Computed values

Q: What does DFT (r2SCAN) give for LiNi2H4 in Cmcm, no. 63?
A: The bulk modulus B is 103 GPa.

Task: estimate the DFT (r2SCAN) result for GaGeO2N in C2/m, no. 12.
Answer: mass per unit volume 5.89 g/cc and atomisation energy per atom 4.73 eV atom⁻¹

Q: What does Meep, on r2SCAN with the gap of HSE06 give for PdSiSe in Pca21, no. 29?
A: The wire-grid polarisation extinction ratio for 248 nm light is 23.6 dB and the optical transmission through the wire-grid polarizer (WGP) at 248 nm is 45 %.

Q: What does derived from AMSET without the carriers' screening of phonons (r2SCAN's bands fitted to HSE06's, with spin-orbit coupling), and from the phonons' Boltzmann equation (r2SCAN) give for ordered Mg0.5Hg0.5As4 in P21, no. 4 (temperature: 300)?
A: The figure of merit zT at 600 K and optimal electron doping, with κl scaled from its 300 K value is 1.31.

Q: What does harmonic phonons in HSE06 (as a correction to r2SCAN's) give for Be3SiO5 in P-1, no. 2?
A: The HSE06 hybrid-functional frequency of the top Gamma-point mode excluding the LO shift is 1128 cm^-1, the minimum Γ-point optical mode frequency with the HSE06 hybrid functional (imaginary modes negative) is 140 cm^-1, the minimum phonon frequency over cell-doubling q-points from HSE06 (negative values denote imaginary frequencies) is 62 cm^-1 and the highest phonon wavenumber from the HSE06 hybrid functional is 1188 cm^-1.

Q: What does DFT (r2SCAN) give for the (0 0 1) face of Pt5BeSi2 in P4/nmm, no. 129?
A: The vacuum work function is 4.2 eV.

Task: estimate the hybrid DFT (HSE06) result for RuS2 in Pbca.
Answer: highest Γ-point phonon frequency without LO–TO splitting (HSE06) 468 cm^-1, HSE06 integrated intensity of the strongest infrared band 157 km/mol per formula unit, total IR intensity per unit volume (HSE06) 14.02 km/mol per Å³, relative contribution of the most intense peak to the total infrared intensity at the HSE06 level 25 % and ν (strongest IR line, HSE06) 396 cm^-1

Q: What does Boltzmann equation in r2SCAN+rVV10 give for Cs3AlBi2 in P21/c, no. 14 (temperature: 300)?
A: The average lattice thermal conductivity at room temperature (r2SCAN+rVV10) is 0.22 W/(m·K), the worst-direction phonon thermal conductivity kph at room temperature (Boltzmann transport, r2SCAN) is 0.20 W/(m·K), the anisotropy factor κ_lat(max)/κ_lat(min) at room temperature from the BTE with the r2SCAN meta-GGA is 1.31, the r2SCAN BTE mode-averaged phonon linewidth normalized by frequency at room temperature is 5.07 % and the relative coherence contribution to the lattice thermal conductivity at room temperature (BTE, r2SCAN) is 39.21 %.

Task: estimate the derived from AMSET without the carriers' screening of phonons (r2SCAN's bands fitted to HSE06's, with spin-orbit coupling), and from the phonons' Boltzmann equation (r2SCAN) result for marcasite-type RuSb2 in Pnnm, no. 58.
Answer: figure of merit zT at 900 K and optimal electron doping, with κl scaled from its 300 K value 0.32

Q: What does hybrid DFT (HSE06) give for B3N2 in I-43d, no. 220?
A: The formation energy per atom is -0.5 eV atom⁻¹.

Task: estimate the AMSET, without screening, in r2SCAN with spin-orbit coupling result for CsGaP2 in P21 (temperature: 900, carriers: holes, doping: 19).
Answer: AMSET hole drift mobility at T = 900 K 1 cm²/Vs, AMSET thermopower at 900 K for 10¹⁹ cm⁻³ hole doping 643 μV/K and AMSET-calculated p-type power factor maximized over carrier concentration at 900 K 11.2 μW/(cm K²)

Task: estimate the DFT (r2SCAN) result for Hf2InP in P63/mmc, no. 194.
Answer: bulk modulus B 115 GPa

Q: What does AMSET without the carriers' screening of phonons (r2SCAN's bands fitted to HSE06's, with spin-orbit coupling) give for RbCu2VTe4 in Ama2, no. 40 (temperature: 300, bands: hse06, carriers: electrons, doping: 19)?
A: The AMSET thermopower at n = 10¹⁹ cm⁻³ and T = 300 K is -402 μV/K, the (S²σ)_max (n-type, T = 300 K, AMSET) is 2.7 μW/(cm K²), the (S²σ)_max along the best-performing axis (n-type, T = 300 K, AMSET) is 4.8 μW/(cm K²), the AMSET n-type PF_best/PF_worst at room temperature and the optimal doping for the best axis is 3.8 and the peak n-type ZT at room temperature with an assumed lattice thermal conductivity is 0.08.

Task: estimate the linear response in r2SCAN result for Rb3Ag in C2/m (spin-orbit: if heavy).
Answer: λep (r2SCAN, with any SOC correction) 0.18

Q: What does r2SCAN+rVV10 give for the (2 0 -1) face of Ag2GeTe3 in Cc, no. 9 (remark: may be polar)?
A: The γ_surf is 0.4 J/m^2.

Task: estimate the HSE06 with spin-orbit coupling where it matters, at 300 K result for BaCa2MgCd5AsP5 in Cm (carriers: electrons).
Answer: n-type DOS effective mass md* at the HSE06 level 0.13 m₀